formula & case & method & remark & IR intensity per cell with the field normal to the surface [km/mol] \\
\hline
amorphous SiO$_{2}$ with a surface OH density of 4.1 nm⁻² & band of the O-H stretch of hydrogen-bonded OH bonded to Hf and Si (one mode per cell) at the reacting site before the step O-H* + O-HfBr3* → (O)2HfBr2* + HBr (earlier: HfBr4 binds at O-H and loses Br as HBr), 1.5 nm² cell & rev-vdW-DF2 & not checked against measurements; one small patch, and a learned potential made the glass & 92 \\